First-principles data

Formula; Symmetry; Theory; Result
triclinic C13H11N3O; P-1; r²SCAN+rVV10; "electron occupation of the 2p subshell per nitrogen atom 3.6; mean energy of the filled nitrogen 2p states measured from the valence band edge -4.05 eV"
orthorhombic Ga3AuZr2; Fmmm; DFT-r2SCAN; "electron occupation of the 4p subshell per gallium atom 2.4; band center ε_4p − EF of occupied Ga states -3.67 eV"